Within r2SCAN+rVV10, monoclinic platinum aluminum chromium selenide (PtAlCrSe4) (P2/m) (remark: the magnetic order is undecided) is found to have a maximum atomic magnetic moment μ_max of 2.98 μ_B, a μ_0M of 0.00 T, an absolute spin polarisation at the Fermi level of 0.00 % and an energy of the lowest non-ferromagnetic order relative to the ferromagnetic state of -2 meV per magnetic atom.
orthorhombic intermetallic Zr2Mn3Fe (Ama2) was studied in DFT-r2SCAN, where its maximum atomic magnetic moment μ_max equals 3.16 μ_B, its μ_0M equals 0.00 T, its absolute spin polarisation at the Fermi level equals 0.00 % and its energy of the lowest non-ferromagnetic order relative to the ferromagnetic state equals -36 meV per magnetic atom.